{"formula": "interstitial molybdenum embedded within a suspended 2H-phase MoS2 monolayer subjected to 2% equibiaxial tension", "xc": "HSE06", "remark": "not checked against measurements", "E^f[D^0] with bcc Mo as the Mo reservoir [eV]": 3.63, "energy of formation when neutral, molybdenum-rich environment [eV]": 3.63, "energy of formation when neutral, sulfur-rich environment [eV]": 6.51}
{"formula": "gas-phase dissociative electron attachment e⁻ + VO(OMe) → VO⁻ + OCH3", "xc": "PBE0-D3(BJ)//ωB97X-D3(BJ)", "remark": "not checked against measurements", "reaction threshold energy from thermochemistry at 0 K [eV]": 2.79}
{"formula": "Ni(111) with adsorbed BH2OC(CH3)(CHC(CH3)(O))", "xc": "rev-vdW-DF2", "longest O-C bond length in the adsorbate [angstrom]": 1.44, "maximum C-C bond length within the adsorbate [angstrom]": 1.51}
{"formula": "an O vacancy with added 2 H near the interface of amorphous HfO2 on amorphous InGaZn4O7", "case": "0.2 Å into the amorphous HfO2 from interface 1", "xc": "TASK", "remark": "one site in one model; one charge is only metastable; a nearby site is lower; a lower state of another sort isn't counted; includes a wider rearrangement of the stack; the same calculation in HSE06 missed its lab check", "(+2/+1) charge transition level above the a-InGaZn4O7 VBM [eV]": 4.89, "(+2/0) charge transition level above the a-InGaZn4O7 VBM [eV]": 2.65}
{"formula": "gas-phase reaction Ge(tfac)2 → Ge(tfac) + tfac", "case": "tfac: trifluoroacetylacetonato", "xc": "CCSD(T)//PBE0-D3(BJ)", "remark": "not checked against measurements", "bond dissociation energy at 298 K (as an enthalpy) [kJ/mol]": 329.1}
{"formula": "ruthenium atom replacing selenium in a free-standing 2H-WSe2 monolayer", "xc": "dielectric-dependent range-separated hybrid r2SCAN", "remark": "such values missed their lab check", "ε(0/+1) − Ev [eV]": 0.52, "Ec − ε(0/+1) [eV]": 2.05, "vacuum-referenced (+1/0) charge transition level [eV]": -5.24, "ε(-1/0) − Ev [eV]": 2.08, "Ec − ε(-1/0) [eV]": 0.49, "vacuum-referenced (0/-1) charge transition level [eV]": -3.68}
{"formula": "BF3 on Mo(321)", "xc": "rev-vdW-DF2", "remark": "this method missed its lab check on binding energies", "harmonic-oscillator adsorption free energy at 10 Pa, 200 °C [eV]": 0.40, "harmonic-oscillator adsorption free energy at 10 Pa, 300 °C [eV]": 0.64, "harmonic-oscillator adsorption free energy at 10 Pa, 400 °C [eV]": 0.87}
{"formula": "gas-phase reaction Al(CH3CH(CH2)CH3)Cl2 → AlCl2 + CH3CH(CH2)CH3", "xc": "a collision-limit estimate on CCSD(T)//PBE0-D3(BJ) with Lindemann falloff", "remark": "not checked against measurements", "decadic logarithm of the maximum rate coefficient in s⁻¹ at 300 °C in 100 Pa of N2": -11.0}
{"formula": "isolated neutral Si–Tc diatomic system", "case": "lowest-energy state found, classical scattering from the repulsive branch, as a function of c.m. collision energy", "xc": "scalar-relativistic CCSD(T)", "remark": "not checked against measurements", "momentum transfer cross-section σmt at a collision energy of 100 eV [Å²]": 3.69, "momentum transfer cross-section σmt at a collision energy of 300 eV [Å²]": 2.25, "momentum transfer cross-section σmt at a collision energy of 1000 eV [Å²]": 1.11, "momentum transfer cross-section σmt at a collision energy of 3000 eV [Å²]": 0.532}
{"formula": "3-atom Bi cluster on bare NiSi(010), in the setting Pnma, whose b is the shortest axis", "case": "most stable structure found, including reactions with the surface", "xc": "r2SCAN+rVV10", "remark": "may include a change of the surface itself; it reacts with the surface, and a lower structure may well be missing; the thin slab distorts; the surface is metastable, as it has a lower form", "smallest Bi-Bi separation within the cluster [angstrom]": 3.04, "nearest-neighbor distance to a surface Ni atom [angstrom]": 2.64, "total Bader charge of the cluster [e]": 0.46, "Hirshfeld-partitioned net spin moment on the supported cluster [μB]": 0.0, "E_adh (vs. isolated cluster at its as-adsorbed geometry, positive if bound) [eV]": 7.97}
{"formula": "W", "sg": "No. 229", "case": "substitutional Pb on the W site at the maximum of the generalized stacking fault energy (GSFE) curve for 1/2[11-1] slip on the (112) plane", "xc": "PBEsol on r2SCAN geometries", "remark": "not checked against measurements", "segregation energy at the site closest to the fault plane (negative = bound) [eV]": -1.442}
{"formula": "S-adsorbed NiAl(110) (θ = 8.7 S/nm², initially adsorbate-free surface)", "case": "0.92 nm² supercell", "xc": "r2SCAN+rVV10", "remark": "a rebuilt layer, which a real surface needn't reach; from a provisional projection", "mean ICOHP of the intact Al–Ni back bonds before modification, for surface Al bonded to 1 S of the added atoms [eV]": -1.41, "average Al-Ni back-bond ICOHP after surface modification (unbroken bonds, surface Al with 1 added S) [eV]": -1.33}